First-principles data

## SrZrN2 (#166), temperature: 300, bands: hse06, doping: 19
Boltzmann transport at a constant relaxation time (r2SCAN's bands fitted to HSE06's, with spin-orbit coupling) results
Seebeck coefficient with 10¹⁹ electrons per cm³ at 300 K from the bands alone: -269 μV/K
conductivity mass with 10¹⁹ electrons per cm³ at 300 K: 0.30 mₑ
complexity factor with 10¹⁹ electrons per cm³ at 300 K: 4.2
peak power factor with electrons at 300 K for 10 fs: 9.7 μW/(cm K²)
peak power factor with electrons at 300 K for 10 fs along the best axis: 10.0 μW/(cm K²)
ratio of the best axis's peak power factor with electrons at 300 K to the worst axis's at that doping: 1.0

## In4Te2S (P21212), temperature: 300, doping: 19
a constant relaxation time in r2SCAN with spin-orbit coupling results
Seebeck coefficient with 10¹⁹ electrons per cm³ at 300 K from the bands alone: -117 μV/K
Seebeck coefficient with 10¹⁹ holes per cm³ at 300 K from the bands alone: 302 μV/K

## Mg2Ni3O8 (#186), temperature: 300, bands: hse06, doping: 19
Boltzmann transport at a constant relaxation time (r2SCAN's bands fitted to HSE06's, with spin-orbit coupling) results
Seebeck coefficient with 10¹⁹ electrons per cm³ at 300 K from the bands alone: -412 μV/K
conductivity mass with 10¹⁹ electrons per cm³ at 300 K: 1.30 mₑ
complexity factor with 10¹⁹ electrons per cm³ at 300 K: 2.6
peak power factor with electrons at 300 K for 10 fs: 12.4 μW/(cm K²)
peak power factor with electrons at 300 K for 10 fs along the best axis: 15.1 μW/(cm K²)
ratio of the best axis's peak power factor with electrons at 300 K to the worst axis's at that doping: 2.8

## CuCdAuSiTe4 (#82), temperature: 300, bands: hse06, doping: 19
Boltzmann transport at a constant relaxation time (r2SCAN's bands fitted to HSE06's, with spin-orbit coupling) results
Seebeck coefficient with 10¹⁹ electrons per cm³ at 300 K from the bands alone: -157 μV/K
conductivity mass with 10¹⁹ electrons per cm³ at 300 K: 0.17 mₑ
complexity factor with 10¹⁹ electrons per cm³ at 300 K: 2.4
peak power factor with electrons at 300 K for 10 fs: 5.3 μW/(cm K²)
peak power factor with electrons at 300 K for 10 fs along the best axis: 6.0 μW/(cm K²)
ratio of the best axis's peak power factor with electrons at 300 K to the worst axis's at that doping: 1.5